{"compound": "Mg2SnSiAs4", "space_group": "I-4", "method": "PBEsol+D3(BJ)", "volume [Å³ per atom]": 25.1}
{"compound": "Ti3Se", "space_group": "R-3c", "method": "HSE06", "remark": "without LO-TO splitting", "highest zone-center phonon frequency [cm⁻¹]": 361}
{"compound": "In5GaAs2P4", "space_group": "C2", "method": "HISS", "volume [Å³ per atom]": 25.1}
{"compound": "Au2AgPdIn2", "space_group": "P-4m2", "method": "PET-OMat-S (machine-learned potential)", "remark": "without LO-TO splitting", "highest zone-center phonon frequency [cm⁻¹]": 152}
{"compound": "fergusonite LaNbO4", "space_group": "C2/c", "method": "r2SCAN+D3(BJ)-ATM", "mean electronic relative permittivity": 4.412, "long-wavelength refractive index (mean over directions)": 2.101, "measured": "refractive index = 2.2 (at 589 nm, greatest principal value)"}
{"compound": "AlPS2Se2", "space_group": "P1", "method": "MS2", "remark": "doubtful: it includes the strain energy of another functional's geometry", "formation energy [eV per atom]": -0.55}
{"compound": "MgSr2Zn", "space_group": "Fm-3m", "method": "PBEsol", "volume [Å³ per atom]": 31.4}
{"compound": "CaPdAlSi2", "space_group": "I-4m2", "system": "+2.4% biaxial strain in the (100) plane", "method": "r2SCAN", "lowest optical phonon at the zone centre (negative if imaginary) [cm⁻¹]": 76.04}
{"compound": "CaLaPdZn2", "space_group": "Imm2", "method": "HSE06", "bulk modulus [GPa]": 53}
{"compound": "Si3Sb4", "space_group": "P63/m", "method": "r2SCAN", "lowest optical phonon at the zone centre (negative if imaginary) [cm⁻¹]": -118.1}
{"compound": "Hf2V2CN2", "space_group": "Imm2", "system": "on the lattice of Hf2Nb2CN2", "method": "r2SCAN", "density of states within about 0.2 eV of the Fermi level [states/eV per atom]": 0.541}
{"compound": "TiN", "space_group": "P63/mmc", "system": "started as wurtzite", "method": "HSEsol", "remark": "doubtful: it includes the strain energy of another functional's geometry", "energy relative to the rocksalt structure [meV/atom]": 157.7}
{"compound": "B2 TiRu", "space_group": "Pm-3m", "method": "WC", "density of states within about 0.2 eV of the Fermi level [states/eV per atom]": 0.255, "mean Fermi velocity [10⁵ m/s]": 7.181}
{"compound": "Hf2Sn2Te5S3", "space_group": "P1", "method": "HSE06+D3(BJ)", "remark": "doubtful: it includes the strain energy of another functional's geometry", "formation energy [eV per atom]": -0.74}
{"compound": "RbPbIrH6", "space_group": "P3m1", "system": "on the lattice of KPbIrH6", "method": "TASK", "calculated smallest direct gap [eV]": 3.226}
{"compound": "SrCa3Rh4Sn4", "space_group": "I4mm", "method": "r2SCAN", "density [g/cm³]": 6.334, "mean distance to the nearest neighbour [Å]": 2.829, "lattice constant a [Å]": 6.321, "lattice constant c [Å]": 14.36, "mean distance from Sr to its 8 nearest neighbours [Å]": 3.268, "mean distance from Ca to its 8 nearest neighbours [Å]": 3.182}
{"compound": "Ti4Nb4SeS3", "space_group": "I4mm", "method": "vdW-DF-cx", "density of states within about 0.4 eV of the Fermi level [states/eV per atom]": 0.651}
{"compound": "Ca3Zn3BiP2H3", "space_group": "R3", "method": "r2SCAN", "hole mass (harmonic mean over directions) [m_e]": 0.393}
{"compound": "GeSn6C", "space_group": "P3m1", "system": "+2.4% biaxial strain in the (0001) plane", "method": "v2-sregTM", "density of states within about 0.2 eV of the Fermi level [states/eV per atom]": 0.326}
{"compound": "NaRhS2", "space_group": "R-3m", "method": "HISS", "elastic constant C13 [GPa]": 42.00, "elastic constant C33 [GPa]": 93.84, "elastic constant C44 [GPa]": 31.15, "Poisson's ratio (Hill average)": 0.267, "longitudinal speed of sound in a polycrystal [km/s]": 5.466, "transverse speed of sound in a polycrystal [km/s]": 3.080}
{"compound": "PtAu5", "space_group": "Cmmm", "method": "r2SCAN", "remark": "without LO-TO splitting", "highest zone-center phonon frequency [cm⁻¹]": 150}
{"compound": "In2Al3P3As2", "space_group": "R3m", "method": "r2SCAN+SOC", "calculated band gap [eV]": 1.13}
{"compound": "Hf3SSeTe4", "space_group": "P3m1", "method": "r2SCAN+rVV10", "elastic constant C33 [GPa]": 34.66, "elastic constant C44 [GPa]": 11.36, "Poisson's ratio (Hill average)": 0.212}
{"compound": "Rb2PbGeBr6", "space_group": "R-3", "system": "at 3 GPa", "method": "PBEsol", "remark": "without LO-TO splitting", "highest zone-center phonon frequency [cm⁻¹]": 180}